We ran ωB97M-V//ωB97X-D3(BJ) on gaseous PH2I (name: iodophosphine) and found that its P 3p share of the extra electron's orbital in the relaxed anion is 60 %, its I 5p share of the extra electron's orbital in the relaxed anion is 36 % and its root-mean-square radius of the extra electron's orbital in the relaxed anion is 2.4 Å.
When gaseous PO(OH) (name: hydroxooxophosphorus) is calculated with ωB97M-V//ωB97X-D3(BJ), the P 3p share of the extra electron's orbital in the relaxed anion is 67 %, the O 2p share of the extra electron's orbital in the relaxed anion is 26 %, the share of the extra electron's orbital in the relaxed anion that lies outside the free atoms' occupied shells is 7 % and the root-mean-square radius of the extra electron's orbital in the relaxed anion is 1.8 Å.